1. rhombohedral CuSbTe₃ (space group R3m): r²SCAN+D4 ρ 7.15 g/cm^3, density of states at the Fermi level 0.646 per eV per atom
2. orthorhombic AlLiSi₃C₄ (space group Pmn2₁): r²SCAN bulk modulus K 192 GPa
3. monoclinic GaHg₂Ag₂AsSe₆ (space group Cm): BEEF-vdW ρ 6.00 g/cm^3, decomposition energy (negative if stable) 29 meV atom⁻¹
4. rhombohedral CuRu₅V₃Ge (space group R3̄m): r²SCAN calculated bandgap energy 0.00 eV
5. cubic RhTaGe (space group F4̄3m), temperature: 300, grain: 20: Boltzmann equation in r²SCAN+rVV10 r2SCAN BTE lattice thermal conductivity at 300 K, averaged over x, y and z 30.16 W/(m K), r2SCAN BTE phonon thermal conductivity κph in the direction of poorest heat conduction at 300 K 30.16 W/(m K), κph anisotropy ratio (max/min, 300 K, r2SCAN-BTE) 1.00, average relative linewidth ⟨Γ/ω⟩ at 300 K from the r2SCAN phonon Boltzmann equation 0.35 %, proportion of κL due to wave-like phonon tunnelling at 300 K (Boltzmann equation, r2SCAN) 0.55 %, direction-averaged lattice thermal conductivity κL for 20 nm grains at 300 K from dispersion-corrected r2SCAN 7.17 W/(m K)
6. tetragonal Sn₂InAuZn₂Te₈ (space group P4̄), temperature: 600, bands: hse06, carriers: electrons, doping: 19: AMSET without the carriers' screening of phonons (r²SCAN's bands fitted to HSE06's, with spin-orbit coupling) μe (AMSET, 600 K) 58 cm2/V·s, electron mobility μe at 600 K along the second-highest-mobility axis (AMSET) 69 cm2/V·s, fraction of electron scattering due to polar phonons in the pure crystal at 600 K 96 %, 1/τ_POP (electrons, pure crystal, 600 K) 60.9 per ps, μn from AMSET at 600 K and 10¹⁹ electrons/cm³ 47 cm2/V·s, AMSET n-type conductivity at 600 K for n = 10¹⁹ cm⁻³ 75 S/cm
7. tetragonal Zn₆AgCu₆ (space group I4/mmm): r²SCAN degree of current spin polarization (negative when minority-spin dominated) 0.00 %, lowest intraband plasma frequency over all polarization directions 7.74 eV, highest Drude plasma frequency along any direction 8.90 eV, ρ × λ 8.5 10⁻¹⁶ Ω m², best-axis ρλ product 7.7 10⁻¹⁶ Ω m², ρ × λ (worst-case axis) 10.6 10⁻¹⁶ Ω m²
8. rhombohedral GeSe (space group R3̄m), carriers: holes: HSE mh* in the lightest direction (HSE06) 0.34 m_e, largest principal hole effective mass (HSE06) 0.63 m_e, assured hole density-of-states effective mass (HSE06) 0.98 m_e, valence band complexity factor Nv*K* from HSE06 2.8, assured valence-band Fermi surface complexity factor Nv*K* from HSE06 2.8, min[E_VB1(k) − E_VB2(k)] for the top two valence bands near the VBM (HSE06) 2.65 eV